Within LDA, B2NP [Pmn21] is found to have a ΔH_f of -0.5 eV atom⁻¹.